{"formula": "In2GaAlO6", "sg": "Cm", "xc": "DFT (r2SCAN)", "compression modulus [GPa]": 158}
{"formula": "CsHf₂GeTe₂", "sg": "P6₃/mmc", "xc": "r2SCAN+rVV10", "compression modulus [GPa]": 57}